Computed values

With transition-state theory on optB88-vdW//r2SCAN+rVV10, we obtain for the reaction Mo(CO)6 → Mo(CO)5* + CO at a full inhibitor layer of 1,2,4-triazole (bound by triazole + OH* → C2H2N3* + H2O; 3.4 per nm²) on amorphous SiO2 with 4.1 OH per nm² (1.45 nm² cell, gas at 10 Pa) (remark: not checked against measurements; one patch of a glass that a learned potential made; the slab has a lower form; with estimated vibrations) a log10 of the net rate per site in s⁻¹ at 150 °C, ignoring competing reactions of -12.7, a log10 of the net rate per site in s⁻¹ at 250 °C, ignoring competing reactions of -10.3 and a log10 of the net rate per site in s⁻¹ at 350 °C, ignoring competing reactions of -8.7.
With transition-state theory on optB88-vdW//r2SCAN+rVV10, we obtain for the reaction Hf(NMe2)4 → C8H23HfN4* + H* (by C-H scission; Hf(NMe2)4 = tetrakis(dimethylamido)hafnium) at a full inhibitor layer of trichloro(propyl)silane (bound by Si(nPr)Cl3 → SiC3H7Cl* + 2 Cl*; 1.3 per nm²), less one molecule per cell, on bare ruthenium(0001) (cell footprint 1.57 nm², gas pressure set to 10 Pa) (remark: not checked against measurements; the inhibitors move aside, over an unknown barrier; with estimated vibrations) a log10 of the net rate per site in s⁻¹ at 150 °C, ignoring competing reactions of 4.1, a log10 of the net rate per site in s⁻¹ at 250 °C, ignoring competing reactions of 4.1 and a log10 of the net rate per site in s⁻¹ at 350 °C, ignoring competing reactions of 4.0.
With transition-state theory on optB88-vdW//r2SCAN+rVV10, we obtain for the reaction O-H* + hexyne → O-(hexyne·H)* (hexyne = 3-hexyne) on β-Si3N4(0001) with 6.0 OH and 6.0 NH per nm² (1.50 nm² cell, gas at 10 Pa) (remark: r2SCAN+rVV10 missed its lab check on sticking probabilities; the slab has a lower form) a log10 of the net rate per site in s⁻¹ at 150 °C, ignoring competing reactions of -11.5, a log10 of the net rate per site in s⁻¹ at 250 °C, ignoring competing reactions of -9.3, a log10 of the net rate per site in s⁻¹ at 350 °C, ignoring competing reactions of -7.8 and a log10 of the net rate per site in s⁻¹ at 450 °C, ignoring competing reactions of -6.7.
With transition-state theory on r2SCAN+rVV10, we obtain for the reaction HfCp(NMe2)3 → C11H22HfN3* + H* (by C-H scission; HfCp(NMe2)3 = (cyclopentadienyl)tris(dimethylamido)hafnium) at a full inhibitor layer of pyridine (bound by pyridine → C5H4N* + ½ H2; 4.7 per nm²), less one molecule per cell, on bare tungsten(110) (cell footprint 1.48 nm², gas pressure set to 10 Pa) (remark: not checked against measurements; a product has no bond to the surface, and might desorb; assumes that the H is carried off; the inhibitors move aside, over an unknown barrier; with estimated vibrations) a log10 of the net rate per site in s⁻¹ at 150 °C, ignoring competing reactions of -8.6, a log10 of the net rate per site in s⁻¹ at 250 °C, ignoring competing reactions of -8.3 and a log10 of the net rate per site in s⁻¹ at 350 °C, ignoring competing reactions of -8.1.